{"compound": "SiO2 on Si0.75Ge0.25(001) strained to Si", "system": "Si dangling bond (backed by two Si and one Ge, a centre of the Pb family) with added O near the interface, 0.9 Å into the Si0.75Ge0.25 from interface 1", "method": "r2SCAN", "remark": "one site in one model; the site was built around H, so may be tight; a lower structure may be missing; the passivant also bonds to other atoms; includes a wider rearrangement of the stack; its rebonding leaves an atom further out short of a bond; not checked against measurements", "ΔE(passivation) with O2 molecules as the source or sink of atoms, for εF at midgap in Si0.75Ge0.25 (negative values exothermic) [eV]": -4.91, "passivation reaction energy (negative if exothermic) from H2O, releasing H2 (Fermi level at mid-gap of Si0.75Ge0.25) [eV]": -2.42}
{"compound": "a Si dangling bond (backed by three O) with added O near the interface of SiO2 on Si(110)", "system": "4.3 Å into the amorphous SiO2 from interface 2", "method": "HISS", "remark": "one site in one model; the site was built around H, so may be tight; a lower structure may be missing; not checked against measurements", "passivation reaction energy referenced to molecular O2 (EF at Si mid-gap, negative = exothermic) [eV]": -2.55, "energy of passivation by H2O with release of H2 (exothermic if negative), Fermi level at mid-gap of silicon [eV]": 0.21}